Relaxed structures from a DFT study of the reaction In(CH3)2* → InCH3* + CH3* (decomposition of an adsorbed fragment; the group's CH3 moves to a surface Si atom that is three or more bonds from its site, and its In atom bonds to a surface Si atom that is two bonds from its site) at the two atoms of one dimer (Si-In(CH3)2 and Si-CH3) on otherwise clean Si(001)-2×1

They can include metastable forms and reference structures, such as a clean host or a free molecule. Learned potentials proposed many of the starting structures, and made any amorphous part.

A slab (C3H43InSi112), relaxed in r2SCAN+rVV10 with the first 64 atoms held:
159
Lattice="15.3748 0 0 0 15.3748 0 0 0 27.5" pbc="T T F"
H 1.922 0.789 6
H 5.766 0.789 6
H 9.609 0.789 6
H 13.453 0.789 6
H 1.922 3.055 6
H 5.766 3.055 6
H 9.609 3.055 6
H 13.453 3.055 6
H 1.922 4.633 6
H 5.766 4.633 6
H 9.609 4.633 6
H 13.453 4.633 6
H 1.922 6.899 6
H 5.766 6.899 6
H 9.609 6.899 6
H 13.453 6.899 6
H 1.922 8.476 6
H 5.766 8.476 6
H 9.609 8.476 6
H 13.453 8.476 6
H 1.922 10.742 6
H 5.766 10.742 6
H 9.609 10.742 6
H 13.453 10.742 6
H 1.922 12.32 6
H 5.766 12.32 6
H 9.609 12.32 6
H 13.453 12.32 6
H 1.922 14.586 6
H 5.766 14.586 6
H 9.609 14.586 6
H 13.453 14.586 6
Si 1.922 1.922 6.968
Si 5.766 1.922 6.968
Si 9.609 1.922 6.968
Si 13.453 1.922 6.968
Si 1.922 5.766 6.968
Si 5.766 5.766 6.968
Si 9.609 5.766 6.968
Si 13.453 5.766 6.968
Si 1.922 9.609 6.968
Si 5.766 9.609 6.968
Si 9.609 9.609 6.968
Si 13.453 9.609 6.968
Si 1.922 13.453 6.968
Si 5.766 13.453 6.968
Si 9.609 13.453 6.968
Si 13.453 13.453 6.968
Si 0 1.922 8.327
Si 3.844 1.922 8.327
Si 7.687 1.922 8.327
Si 11.531 1.922 8.327
Si 0 5.766 8.327
Si 3.844 5.766 8.327
Si 7.687 5.766 8.327
Si 11.531 5.766 8.327
Si 0 9.609 8.327
Si 3.844 9.609 8.327
Si 7.687 9.609 8.327
Si 11.531 9.609 8.327
Si 0 13.453 8.327
Si 3.844 13.453 8.327
Si 7.687 13.453 8.327
Si 11.531 13.453 8.327
Si 7.652 -0.001 9.699
Si 15.321 -0.001 9.68
Si 3.888 3.846 9.687
Si 7.648 3.847 9.685
Si 11.549 3.846 9.702
Si 15.338 3.841 9.692
Si 3.885 7.682 9.679
Si 7.645 7.685 9.683
Si 11.577 7.68 9.664
Si 15.336 7.686 9.667
Si 3.884 11.534 9.674
Si 7.653 11.532 9.672
Si 11.583 11.543 9.676
Si 15.349 11.535 9.691
Si 3.875 15.373 9.698
Si 11.557 15.369 9.692
Si 1.914 7.685 10.922
Si 9.625 7.672 10.914
Si 9.618 11.554 10.917
Si 1.897 15.373 10.946
Si 1.93 3.845 10.954
Si 9.584 3.867 10.983
Si 1.94 11.525 10.955
Si 9.607 15.362 10.982
Si 13.446 3.832 11.146
Si 5.773 3.854 11.145
Si 5.76 7.671 11.142
Si 13.457 7.687 11.11
Si 5.766 11.535 11.112
Si 13.464 11.549 11.141
Si 13.442 15.369 11.141
Si 5.765 -0.001 11.162
Si 9.679 9.611 12.163
Si 1.916 1.918 12.28
Si 9.6 1.927 12.292
Si 1.944 5.777 12.254
Si 9.549 5.804 12.309
Si 1.97 9.592 12.257
Si 9.61 13.429 12.308
Si 1.919 13.452 12.281
Si 13.439 5.773 12.522
Si 5.755 9.617 12.499
Si 13.462 9.607 12.508
Si 5.766 1.934 12.558
Si 13.446 1.909 12.562
Si 5.768 5.76 12.581
Si 5.764 13.434 12.553
Si 13.438 13.461 12.574
Si 7.856 9.617 13.575
Si 0.119 9.571 13.745
Si 11.427 9.603 13.724
Si 0.1 1.795 13.819
Si 11.419 1.811 13.826
Si 3.738 2.025 13.809
Si 7.785 2.029 13.827
Si 3.714 5.714 13.783
Si 0.1 5.808 13.753
Si 11.411 5.836 13.777
Si 3.745 9.644 13.792
Si 3.741 13.341 13.81
Si 7.772 13.356 13.845
Si 11.396 13.498 13.825
Si 0.102 13.569 13.822
Si 7.784 5.76 13.881
Si 1.016 3.81 14.534
Si 1.038 11.563 14.537
Si 2.861 15.37 14.548
Si 8.682 0.006 14.571
Si 10.51 3.83 14.551
Si 0.803 7.691 14.992
Si 3.212 7.676 14.998
Si 10.771 7.746 15.018
Si 8.358 7.802 15.002
Si 8.423 11.397 15.031
Si 10.828 11.508 14.963
Si 3.227 3.866 15.221
Si 8.302 3.868 15.24
Si 3.256 11.499 15.23
Si 10.9 15.352 15.236
Si 0.638 15.37 15.283
H 0.229 7.694 16.373
H 11.38 11.454 16.352
H 4.964 7.533 16.746
H 12.601 7.684 16.703
C 3.874 7.629 16.762
C 11.512 7.752 16.752
In 7.52 9.605 16.785
H 3.474 6.766 17.298
H 11.139 6.906 17.334
H 3.613 8.537 17.308
H 11.253 8.675 17.275
H 5.269 10.375 18.066
C 6.151 9.855 18.442
H 5.865 8.9 18.877
H 6.637 10.479 19.192

A slab (C3H41InSi112), relaxed in r2SCAN+rVV10 with the first 64 atoms held:
157
Lattice="15.3748 0 0 0 15.3748 0 0 0 27.5" pbc="T T F"
H 1.922 0.789 6
H 5.766 0.789 6
H 9.609 0.789 6
H 13.453 0.789 6
H 1.922 3.055 6
H 5.766 3.055 6
H 9.609 3.055 6
H 13.453 3.055 6
H 1.922 4.633 6
H 5.766 4.633 6
H 9.609 4.633 6
H 13.453 4.633 6
H 1.922 6.899 6
H 5.766 6.899 6
H 9.609 6.899 6
H 13.453 6.899 6
H 1.922 8.476 6
H 5.766 8.476 6
H 9.609 8.476 6
H 13.453 8.476 6
H 1.922 10.742 6
H 5.766 10.742 6
H 9.609 10.742 6
H 13.453 10.742 6
H 1.922 12.32 6
H 5.766 12.32 6
H 9.609 12.32 6
H 13.453 12.32 6
H 1.922 14.586 6
H 5.766 14.586 6
H 9.609 14.586 6
H 13.453 14.586 6
Si 1.922 1.922 6.968
Si 5.766 1.922 6.968
Si 9.609 1.922 6.968
Si 13.453 1.922 6.968
Si 1.922 5.766 6.968
Si 5.766 5.766 6.968
Si 9.609 5.766 6.968
Si 13.453 5.766 6.968
Si 1.922 9.609 6.968
Si 5.766 9.609 6.968
Si 9.609 9.609 6.968
Si 13.453 9.609 6.968
Si 1.922 13.453 6.968
Si 5.766 13.453 6.968
Si 9.609 13.453 6.968
Si 13.453 13.453 6.968
Si 0 1.922 8.327
Si 3.844 1.922 8.327
Si 7.687 1.922 8.327
Si 11.531 1.922 8.327
Si 0 5.766 8.327
Si 3.844 5.766 8.327
Si 7.687 5.766 8.327
Si 11.531 5.766 8.327
Si 0 9.609 8.327
Si 3.844 9.609 8.327
Si 7.687 9.609 8.327
Si 11.531 9.609 8.327
Si 0 13.453 8.327
Si 3.844 13.453 8.327
Si 7.687 13.453 8.327
Si 11.531 13.453 8.327
Si 3.878 -0.001 9.696
Si 7.653 -0.001 9.699
Si 15.322 -0.001 9.679
Si 3.889 3.847 9.686
Si 7.648 3.847 9.684
Si 11.548 3.846 9.701
Si 15.34 3.842 9.693
Si 3.879 7.681 9.682
Si 7.641 7.684 9.68
Si 11.573 7.68 9.663
Si 15.336 7.686 9.669
Si 3.886 11.534 9.674
Si 7.658 11.533 9.674
Si 11.583 11.543 9.676
Si 15.351 11.534 9.691
Si 11.555 15.369 9.693
Si 1.909 7.686 10.934
Si 9.619 7.668 10.911
Si 9.623 11.553 10.925
Si 1.9 15.373 10.942
Si 1.932 3.845 10.954
Si 9.583 3.866 10.983
Si 1.942 11.525 10.956
Si 9.606 15.359 10.985
Si 13.446 3.832 11.144
Si 5.774 3.854 11.143
Si 5.756 7.669 11.14
Si 13.454 7.686 11.107
Si 5.77 11.536 11.111
Si 13.464 11.551 11.139
Si 13.442 15.371 11.139
Si 5.767 0 11.16
Si 9.678 9.605 12.163
Si 1.919 1.916 12.274
Si 9.598 1.926 12.291
Si 1.947 5.776 12.265
Si 9.547 5.802 12.308
Si 1.974 9.594 12.27
Si 9.613 13.426 12.321
Si 1.923 13.454 12.275
Si 13.43 5.773 12.518
Si 5.757 9.616 12.494
Si 13.456 9.607 12.502
Si 5.768 1.934 12.556
Si 13.446 1.911 12.56
Si 5.772 5.759 12.579
Si 5.766 13.437 12.551
Si 13.444 13.463 12.571
Si 7.853 9.611 13.571
Si 11.43 9.596 13.723
Si 0.103 1.797 13.812
Si 11.419 1.818 13.821
Si 3.74 2.026 13.805
Si 7.785 2.034 13.828
Si 3.724 5.712 13.787
Si 0.083 5.804 13.758
Si 11.407 5.836 13.778
Si 0.102 9.575 13.751
Si 3.756 9.648 13.795
Si 3.744 13.344 13.805
Si 7.77 13.36 13.849
Si 11.41 13.511 13.83
Si 0.108 13.57 13.815
Si 7.785 5.759 13.882
Si 1.016 3.813 14.531
Si 10.504 3.832 14.547
Si 1.037 11.559 14.537
Si 2.867 15.372 14.546
Si 8.681 0.012 14.567
Si 0.829 7.691 14.93
Si 10.807 11.512 14.903
Si 3.232 7.677 14.998
Si 10.771 7.744 15.022
Si 8.36 7.8 15
Si 8.421 11.396 15.025
Si 3.229 3.864 15.221
Si 8.298 3.87 15.249
Si 3.258 11.503 15.226
Si 10.898 15.364 15.237
Si 0.643 15.372 15.275
H 12.596 7.672 16.714
H 4.967 7.527 16.762
C 3.878 7.628 16.766
C 11.507 7.748 16.759
In 7.53 9.597 16.785
H 3.466 6.767 17.296
H 11.126 6.909 17.344
H 3.612 8.536 17.309
H 11.254 8.676 17.275
H 5.287 10.353 18.086
C 6.174 9.836 18.454
H 5.896 8.877 18.886
H 6.662 10.459 19.203
